[r2SCAN+D3(BJ)] TaWMo2S8 (space group Cm), -3.6% biaxial strain in the (100) plane: DOS near E_F (about ±0.4 eV) = 0.281 states/eV per atom, strain energy per atom = 45.67 meV per atom, direction-averaged in-plane stress σ_ip (positive for tension) = -11.71 GPa
[DFT-LDA] Mn3IrRhSe8 (space group Cm), at 4 GPa (remark: not the ground state): DOS near E_F (about ±0.4 eV) = 0.710 states/eV per atom, degree of spin polarisation around E_F = -0.32 %, maximum local spin moment = 2.818 μ_B
[r2SCAN meta-GGA] monoclinic ordered Hf₂.₅Ti₁.₅Ta₃ (space group Pm, #6): DOS near E_F (about ±0.4 eV) = 1.104 states/eV per atom
[r2SCAN meta-GGA] orthorhombic Co₂Ti₃Si₃ (space group Cmcm, #63), +1.2% uniaxial strain along [010]: DOS near E_F (about ±0.4 eV) = 0.734 states/eV per atom, strain energy per atom = 1.113 meV per atom, applied uniaxial stress (σ > 0 for tension) = 2.530 GPa
[r2SCAN meta-GGA] orthorhombic RuAlNb (space group Pmma, #51): DOS near E_F (about ±0.4 eV) = 0.636 states/eV per atom, VRH shear modulus G = 76.78 GPa, E_Hill = 202.3 GPa, ν_H = 0.317, speed of sound (longitudinal, polycrystalline) = 6.026 km s⁻¹, transverse sound velocity v_t of the polycrystalline aggregate = 3.118 km s⁻¹
[DFT (PBEsol)] orthorhombic Co₂La₂O₅ (space group Pbam, #55): DOS near E_F (about ±0.4 eV) = 0.586 states/eV per atom, degree of spin polarisation around E_F = -68.63 %, maximum local spin moment = 1.322 μ_B
[LAK] cubic Ni₂GeSe₄ (space group Fd3̄m, #227): DOS near E_F (about ±0.4 eV) = 0.680 states/eV per atom
[DFT (PBEsol)] hexagonal In₆CuSb₂ (space group P6̄2c, #190): DOS near E_F (about ±0.4 eV) = 0.456 states/eV per atom, energy difference ΔE with respect to the P6̄2m arrangement having 50% dissimilar-atom pairs = 45.15 meV per atom
[r2SCAN+rVV10] trigonal ordered Sn₀.₃₇₅Si₀.₆₂₅C (space group P3m1, #156), at 1.5 GPa: DOS near E_F (about ±0.4 eV) = 0.170 states/eV per atom
[HSE06 hybrid DFT] orthorhombic Pt₆CrW (space group Pmm2, #25): DOS near E_F (about ±0.4 eV) = 0.532 states/eV per atom, maximum local spin moment = 3.487 μ_B
[DFT-LDA] TaW3Se8 (space group P-6m2): DOS near E_F (about ±0.4 eV) = 0.202 states/eV per atom
[vdW-DF3-opt2] rhombohedral Zr₅S₈ (space group R3̄m, #166): DOS near E_F (about ±0.4 eV) = 0.378 states/eV per atom